Relaxed structures from a DFT study of the aqueous cleavage of the Ga-O bond of GaCl2(H2O)-OGa(OH)2(H2O) (a cluster model of Ga2O3) by HCl; 3 further explicit waters, its parts already together

They can include metastable forms and fragments. Learned potentials proposed many of the starting structures.

The reactants' complex (3 Cl, 2 Ga, 13 H and 8 O atoms, singlet), relaxed in B3LYP-D4 in a continuum of water:
26
pbc="F F F"
O -0.672 -1.964 -0.409
Ga 1.02 -1.084 -0.688
O 1.783 -1.263 0.985
O 1.859 -1.635 -2.198
O 0.528 0.737 -0.948
Ga 1.53 2.241 -0.366
O 0.95 2.488 1.378
Cl 1.098 3.967 -1.658
Cl 3.634 1.594 -0.517
Cl -2.458 1.425 -0.925
O -1.848 -0.465 1.465
O -2.289 -1.378 -2.338
O 0.46 0.286 2.492
H -1.152 -1.566 0.374
H 2.744 -1.135 0.997
H -2.498 -0.472 -2.006
H 2.26 -2.512 -2.092
H 0.662 1.231 2.093
H 1.483 3.121 1.884
H -3.136 -1.851 -2.345
H -1.313 -1.848 -1.193
H -2.178 0.206 0.815
H -2.608 -0.722 2.01
H -0.456 0.916 -0.966
H -0.474 0.046 2.201
H 1.069 -0.364 1.956

The products' complex (3 Cl, 2 Ga, 13 H and 8 O atoms, singlet), relaxed in B3LYP-D4 in a continuum of water:
26
pbc="F F F"
O 1.599 0.028 2.344
Ga 0.53 1.146 1.36
O 0.234 2.897 1.753
O -1.105 0.185 1.206
O 1.298 1.252 -0.412
Ga -2.151 1.011 -2.307
O -2.721 1.074 -0.547
Cl -0.56 2.543 -2.675
Cl -3.815 1.373 -3.717
Cl -1.317 -1.026 -2.626
O 1.919 -1.001 -1.429
O 1.833 -2.259 0.967
O -0.869 -2.346 0.679
H 2.432 0.45 2.608
H -0.142 3.014 2.639
H -1.765 0.57 0.516
H -1.021 -0.811 1.014
H -3.1 1.934 -0.303
H 0.761 1.733 -1.079
H 0.109 -2.475 0.755
H 1.943 -1.583 -0.627
H 1.565 0.35 -0.84
H 2.434 -2.916 1.35
H 1.853 -1.458 1.559
H 1.12 -1.266 -1.915
H -1.062 -2.42 -0.27

An intermediate (3 Cl, 2 Ga, 13 H and 8 O atoms, singlet), relaxed in B3LYP-D4 in a continuum of water:
26
pbc="F F F"
O -1.935 0.034 -1.486
Ga -1.573 -0.15 0.307
O -2.871 -0.365 1.564
O -0.393 -1.653 0.569
O -0.452 1.334 0.697
Ga -0.233 2.301 2.305
O 0.422 -0.338 -2.704
Cl 0.416 0.897 3.894
Cl -2.173 3.215 2.802
Cl 1.327 3.808 1.914
O 0.24 -2.851 -1.659
O 1.73 0.958 -0.716
O 1.953 -0.854 1.385
H -2.63 -0.568 -1.793
H -3.526 0.348 1.533
H 0.508 -1.379 0.95
H -0.175 -2.171 -0.278
H 0.446 -0.077 -3.637
H -0.503 -0.152 -2.379
H 2.269 1.712 -1.001
H 1.087 -3.317 -1.586
H 0.393 1.292 0.15
H 1.802 -0.352 2.205
H 1.372 0.533 -1.538
H 0.428 -2.035 -2.184
H 2.071 -0.171 0.687

The reactants' complex (3 Cl, 2 Ga, 13 H and 8 O atoms, singlet), relaxed in B3LYP-D4 in a continuum of water:
26
pbc="F F F"
O -0.741 -1.633 -1.096
Ga 1.091 -1.073 -1.424
O 2.046 -1.647 0.018
O 1.633 -1.631 -3.066
O 0.817 0.83 -1.398
Ga 1.367 2.066 -0.076
O 0.373 1.59 1.483
Cl 0.793 4.093 -0.655
Cl 3.496 1.791 0.323
Cl -2.129 0.833 -2.264
O -1.554 -1.482 1.371
O -2.144 1.15 0.859
O 0.963 -0.735 2.296
H -1.034 -1.658 -0.121
H 3.003 -1.548 -0.102
H -2.861 1.706 1.2
H 1.227 -1.108 -3.775
H -0.613 1.512 1.281
H 0.644 0.656 1.865
H -2.244 1.142 -0.125
H -1.362 -0.988 -1.536
H -2.268 -2.075 1.653
H -1.943 -0.575 1.324
H -0.099 1.019 -1.743
H 0.077 -1.146 2.201
H 1.459 -1.088 1.507

The reactants' complex (3 Cl, 2 Ga, 13 H and 8 O atoms, singlet), relaxed in B3LYP-D4 in a continuum of water:
26
pbc="F F F"
O 2.118 -0.444 -0.626
Ga 0.293 -1.085 0.023
O -1.545 -1.674 0.75
O 0.711 -2.891 -0.185
O -0.245 0.782 0.381
Ga 0.775 2.309 0.81
O 2.182 2.119 -0.374
Cl 1.423 2.061 2.929
Cl -0.393 4.147 0.528
Cl -3.314 0.778 0.945
O 0.972 -1.119 2.012
O -0.421 -0.824 -1.864
O -2.583 0.644 -2.101
H 2.85 -0.859 -0.14
H -1.94 -2.392 0.229
H -0.607 -1.667 -2.309
H 1.485 -3.007 -0.754
H -2.369 1.536 -2.417
H -2.908 0.771 -1.178
H -1.249 -0.252 -1.962
H 2.266 0.56 -0.568
H 1.22 -0.259 2.406
H 1.729 -1.712 2.154
H -1.209 0.886 0.572
H -2.24 -0.963 0.83
H 3 2.554 -0.091
